DFT results

1. clean α-Al2O3(0001) surface, surface Al atom (bonded to 3 O, and to S of the adsorbate; 0.6 Å above the adsorbate-free surface's top heavy atom) beside reacted H2S (split into SH (on Al) and H (on O)), surface coverage 0.73 nm⁻²: HSE06 ΔSCF on r2SCAN+rVV10 geometries (remark: its lab check passed, but had no case like this; its calibration, in a metal, may not carry over; other products may be lower) core-level Al 2p3/2 binding energy (from the vacuum level of the adsorbate-free surface, calibrated to one measured line) 78.33 eV